Simulation summary

- Cu2InBS4 in I-4, at 300 K: r2SCAN frequency at 50% cumulative lattice thermal conductivity 48 cm⁻¹, frequency at 90% cumulative lattice thermal conductivity 69 cm⁻¹